Simulation summary

According to HSE06 hybrid DFT, Tl on Si's site in diamond cubic Si (Fd-3m) (charge 0, spin 1/2, about C3v symmetry, nucleus: Si with 4 Si at 2.35 to 2.36 Å, 6.14 Å from the atom with the most spin, mean of 3 alike) (remark: probably depends on the cell's size; the isotropic part lacks core polarization) has a Si-29 contact hyperfine constant of -3.91 MHz and a ²⁹Si anisotropic HFCC A_aniso (A∥ = A_iso + 2A_aniso) of -3.69 MHz.